compound & space group & system & functional & result & experimental value \\
\hline
AgCsBr$_2$ & P4/nmm & - & TASK & calculated smallest direct gap 3.897 eV & - \\
PdNa$_2$O$_2$ & Cmc2$_1$ & - & DFT-HSE06 & calculated smallest direct gap 3.880 eV; hole mass (harmonic mean over directions) 2.432 m_e & - \\
AlInS$_3$ & R3m & +2.25% biaxial strain in the (0001) plane & HSE06+D3(BJ) & calculated smallest direct gap 2.701 eV & - \\
α-B & - & +2.25% uniaxial strain along [11-20] & DFT-HSE06 & calculated smallest direct gap 2.709 eV & B (amorphous): smallest direct gap = 2.08 eV (298 K, onset of direct absorption, tentative assignment, 0.37 um film, optical absorption) \\